Computed values

According to r2SCAN, OsRu3Si2Ti2 [Pn-3m, No. 224] has a density of 10.03 g/cm³, a mean distance to the nearest neighbour of 2.589 Å, a lattice constant a of 5.978 Å, a mean distance from Ru to its 8 nearest neighbours of 2.589 Å and a mean distance from Os to its 8 nearest neighbours of 2.589 Å.
At the SevenNet-l3i5 (machine-learned potential) level, the (010) surface plane of O4PdPtRb2 [Amm2, No. 38] (d_slab = 12.1 Å) shows a surface energy of 0.2 J/m2.
According to HSE06, the (100) surface plane of SiTiW [Pnma, No. 62] (d_slab = 10.0 Å) has a computed band gap of 0.0 eV.
At the PET-OMat-S (machine-learned potential) level, Ce2Cu2In [P4/mbm] shows an energy of formation of -0.2 eV/atom.
According to PET-MAD-S 1.6 (machine-learned potential), BaGaZn3 [I4mm, No. 107] has a volume of 22 Å³/atom.
At the r2SCAN level, Au3PdSn6 [P3m1, No. 156] shows a volume of 24 Å³/atom.
At the PBEsol level, the (11-20) surface of Mo3Ru2Ni [P-6m2] (5.4 Å film) shows a surface energy of 2.9 J/m2.
At the r2SCAN level, Nb2S5Te3V2 [Pm, No. 6] shows a density of states within about 0.4 eV of the Fermi level of 0.340 states/eV per atom, a spin polarisation near the Fermi level of -35.58 % and a largest spin moment on one atom of 1.344 μB.
According to r2SCAN+SOC, the (100) surface plane of Ba3CaSr2 [Cmmm, No. 65] (d_slab = 13.3 Å) (remark: doubtful) has a density of states within about 0.2 eV of the Fermi level of 1.288 states/eV per atom.
According to HISS, a neutral Pd vacancy (next to 8 Pd and 4 Te) in TaPd6Te [P4/mmm] (32-atom cell) has a density of states within about 0.4 eV of the Fermi level of 0.315 states/eV per atom.
At the PBEsol level, Pt3Ru4 [I4/mmm, No. 139] shows a density of states within about 0.2 eV of the Fermi level of 0.838 states/eV per atom, a shear modulus (Hill average) of 168.6 GPa, a Young's modulus (Hill average) of 429.2 GPa, an elastic constant C11 of 623.3 GPa, an elastic constant C12 of 113.9 GPa and an elastic constant C13 of 216.7 GPa.
According to LDA, Y substituting for Ba in BaAuSb [P63/mmc] (1 in 8) (remark: doubtful) has a net spin moment of the cell of 0.000 μB and a largest spin moment on one atom of 0.000 μB.
According to PBEsol, a slab model of the (100) surface of Mg3Pt7 (slab thickness ca. 14 Å, Miller indices {110} in the underlying cubic lattice, In substitution at the outermost Mg positions) has a work function of 4.6 eV.
At the r2SCAN+rVV10 level, the (110) surface plane of Al5CoTaTi3 [P4mm, No. 99] (d_slab = 4.0 Å) (remark: doubtful: it includes the strain energy of another functional's geometry) shows a surface energy of 2.0 J/m2.
According to PBEsol, a slab model of the (100) surface of AlPt8 (slab thickness ca. 8 Å, Miller indices {110} in the underlying cubic lattice, Ni substitution at the outermost Pt positions) has a computed band gap of 0.0 eV.
According to HSE06, La6SbBi2As3 [C2] has a computed band gap of 0.0 eV.
At the PET-OMat-S (machine-learned potential) level, Cs substituting for Rb in Rb2LiAlH6 [Fm-3m] (1 in 8) shows a substitution energy of 0.2 eV.
At the PET-OMAD-S (machine-learned potential) level, a neutral missing Hf atom (v_Hf) (site 3 of 3) in Al2C2Hf3Nb [P3m1, No. 156] (pure-element reservoirs, 32-atom supercell) shows a defect formation energy of 5.2 eV.
At the HISS level, the (100) surface plane of O4TiW [P21212, No. 18] (d_slab = 4.6 Å) (remark: doubtful: this k-mesh is coarse for a metal) shows an ionization energy of 6.8 eV.
According to r2SCAN, an ultrathin sheet of Cl3HMn [P-1, No. 2] (2-layer) (remark: not the ground state) has an ionization energy of 6.5 eV.
At the HSE12 level, a slab model of the (10-10) surface of Au4Mg3Y2 (thickness ≈ 8 Å, indices referred to the ordered cell, Pd substituted for the outermost Au) shows a work function of 3.1 eV.
According to r2SCAN+rVV10, an ultrathin sheet of NbS8Se2W4 [Cm, No. 8] (2-layer) has a work function of 5.8 eV.
At the HSE06 level, the (101) surface plane of MoTa3 [P4/nmm, No. 129] (d_slab = 9.4 Å) (remark: doubtful: it includes the strain energy of another functional's geometry) shows a surface energy of 3.0 J/m2.
According to LDA, a (10-11) film of SrO (about 15 Å thick, with Se for the outermost O) has an ionization energy of 6.4 eV.